First-principles data

CrMo2O8Rb in #164 by r2SCAN+U shifted to the HSE06 gap → ordinary index n_o at 589 nm (E ⊥ c) 1.95, refractive index along the c axis at 589 nm 1.94
Br7Cu2Pb2 in #12 by r2SCAN+rVV10 shifted to the HSE06 gap → refractive index for 589 nm light polarised at an angle of 13° to the a-axis 0.33, refractive index n for 589 nm light polarised at 22° to the c axis 1.88, index of refraction for b-polarized light (589 nm) 2.08
CdF6Pt in #148 by r2SCAN shifted to the HSE06 gap → ordinary index n_o at 589 nm (E ⊥ c) 1.70, refractive index along the c axis at 589 nm 1.72
Sr12Al14O33 in I-4 by r2SCAN shifted to the HSE06 gap → ordinary index n_o at 589 nm (E ⊥ c) 1.64, refractive index along the c axis at 589 nm 1.66
BrCl2DyNTb in #12 by r2SCAN+rVV10 shifted to the HSE06 gap → refractive index for 589 nm light polarised at an angle of 22° to the a-axis 2.07, index of refraction for b-polarized light (589 nm) 2.11, refractive index n for 589 nm light polarised at 51° to the c axis 2.13
AgHg2NpO6 in #2 by r2SCAN+rVV10 shifted to the HSE06 gap → refractive index for 589 nm light polarised at an angle of 52° to the a-axis 2.34, refractive index at 589 nm in a direction 45° from the b axis 2.45, refractive index n for 589 nm light polarised at 38° to the c axis 2.80
CsI4Na2Tl in #10 by r2SCAN shifted to the HSE06 gap + spin-orbit coupling → refractive index for 589 nm light polarised at an angle of 5° to the a-axis 2.03, index of refraction for b-polarized light (589 nm) 2.04, refractive index at 589 nm approximately along c* 2.12
AmAt2·2H2O in #15 by r2SCAN shifted to the HSE06 gap → refractive index n for 589 nm light polarised at 8° to the c axis 2.15, index of refraction for b-polarized light (589 nm) 2.20, refractive index n for 589 nm light polarised nearly normal to the b–c plane 2.23